We ran PBE on B2C6Cs (No. 38) (remark: doubtful: the k-mesh, or the interpolation on it, may be too coarse) and found that its density of states within about 0.2 eV of the Fermi level is 0.233 states/eV per atom.

We ran PBEsol on BaCuFeO5Y (No. 99) (+2.4% biaxial strain in the (001) plane) and found that its density of states within about 0.2 eV of the Fermi level is 0.254 states/eV per atom, its spin polarisation near the Fermi level is 11.11 %, its largest spin moment on one atom is 3.468 μB, its energy relative to the unstrained cell is 15.13 meV/atom and its mean in-plane stress, positive in tension is 8.130 GPa.

When WCrN2 (P3m1) is calculated with PBE, the density of states within about 0.2 eV of the Fermi level is 0.436 states/eV per atom, the mean Fermi velocity is 2.691 10⁵ m/s, the spin polarisation near the Fermi level is 46.37 %, the largest spin moment on one atom is 1.834 μB, the Drude plasma energy (mean over directions) is 2.973 eV and the Drude plasma energy (in the basal plane) is 3.203 eV.

We ran PBE on AgBi2In (No. 71) (+1% biaxial strain in the (001) plane) and found that its density of states within about 0.2 eV of the Fermi level is 0.507 states/eV per atom, its mean Fermi velocity is 8.283 10⁵ m/s and its mean in-plane stress, positive in tension is 0.444 GPa.

When ReS4W (No. 187) is calculated with r²SCAN+D3(BJ), the density of states within about 0.2 eV of the Fermi level is 0.579 states/eV per atom.

When LaCuSn (P63/mmc) is calculated with PBEsol (remark: doubtful), the density of states within about 0.2 eV of the Fermi level is 0.280 states/eV per atom.

When IrO4Ru (No. 65) is calculated with r2SCAN, the density of states within about 0.2 eV of the Fermi level is 0.432 states/eV per atom.

When Au3Pd3Sn2 (No. 187) is calculated with optB86b-vdW, the density of states within about 0.2 eV of the Fermi level is 0.487 states/eV per atom.

We ran PBE on Fe5Ni (No. 187) (on the lattice of Ru5Ni) and found that its density of states within about 0.2 eV of the Fermi level is 1.464 states/eV per atom, its spin polarisation near the Fermi level is -77.00 % and its largest spin moment on one atom is 2.766 μB.

We ran PBEsol on Ba2MnFeO6 (P4/mmm) (+3% biaxial strain in the (001) plane, other dimensions held) and found that its density of states within about 0.2 eV of the Fermi level is 0.298 states/eV per atom, its spin polarisation near the Fermi level is 66.90 %, its largest spin moment on one atom is 2.764 μB and its mean in-plane stress, positive in tension is 9.399 GPa.

We ran LDA on PtSTe (No. 156) (at 1.5 GPa) and found that its density of states within about 0.2 eV of the Fermi level is 0.273 states/eV per atom and its mean Fermi velocity is 4.764 10⁵ m/s.

When FeNi (No. 123) (+6.75% shear strain between [001] and [110]) is calculated with PBE, the density of states within about 0.2 eV of the Fermi level is 1.151 states/eV per atom, the spin polarisation near the Fermi level is -55.98 %, the largest spin moment on one atom is 2.513 μB, the energy relative to the unstrained cell is 12.85 meV/atom and the shear stress is 5.603 GPa. Measurements on unstrained Fe0.5Ni0.5 (alloy, Fm-3m) find an ordered moment of 2.54 μB (single crystal, for Fe, 300 K, disordered, neutron scattering).

We ran PBE on Hf2Si4TaTi (No. 47) and found that its density of states within about 0.2 eV of the Fermi level is 0.521 states/eV per atom.

When Co3MoPt3Ti (No. 115) (on the lattice of TiMoRu3Co3) is calculated with PBEsol, the density of states within about 0.2 eV of the Fermi level is 0.794 states/eV per atom, the spin polarisation near the Fermi level is -8.07 % and the largest spin moment on one atom is 0.562 μB.

When BiCoS3 (No. 99) (+2% uniaxial strain along [001], other dimensions held) is calculated with PBEsol, the density of states within about 0.2 eV of the Fermi level is 0.773 states/eV per atom, the energy relative to the unstrained cell is 1.842 meV/atom and the uniaxial stress, positive in tension is 1.687 GPa.

When rock-salt TeZn (on the lattice of MnTe) is calculated with SCAN, the density of states within about 0.2 eV of the Fermi level is 0.487 states/eV per atom and the mean Fermi velocity is 5.968 10⁵ m/s.

We ran r2SCAN on C2NbW (No. 25) (on the lattice of WVC2) and found that its density of states within about 0.2 eV of the Fermi level is 0.507 states/eV per atom and its mean Fermi velocity is 4.383 10⁵ m/s.

We ran PBE on CuS (No. 225) and found that its density of states within about 0.2 eV of the Fermi level is 0.544 states/eV per atom and its mean Fermi velocity is 7.390 10⁵ m/s.

When AgCuSe3Sn (No. 8) (+1.5% uniaxial strain along [100], other dimensions held) is calculated with LDA, the density of states within about 0.2 eV of the Fermi level is 0.099 states/eV per atom.

When an atomically thin sheet of Au2SeTe2 is calculated with PBEsol (remark: doubtful), the density of states within about 0.2 eV of the Fermi level is 0.529 states/eV per atom.

We ran rev-vdW-DF2 on CuPbZr (No. 194) (+1.2% biaxial strain in the (0001) plane) and found that its density of states within about 0.2 eV of the Fermi level is 0.407 states/eV per atom.

We ran BLYP on W4Mo (C2/m) (+2.4% biaxial strain in the (100) plane) and found that its density of states within about 0.2 eV of the Fermi level is 0.550 states/eV per atom, its energy relative to the unstrained cell is 25.05 meV/atom and its mean in-plane stress, positive in tension is 9.772 GPa.

When Al (No. 225) (-1% uniaxial strain along [111]) is calculated with PBEsol, the density of states within about 0.2 eV of the Fermi level is 0.388 states/eV per atom, the mean Fermi velocity is 14.84 10⁵ m/s, the energy relative to the unstrained cell is 0.434 meV/atom and the uniaxial stress, positive in tension is -1.083 GPa.

When N2PtTi (No. 166) is calculated with rSCAN, the density of states within about 0.2 eV of the Fermi level is 0.575 states/eV per atom and the mean Fermi velocity is 4.130 10⁵ m/s.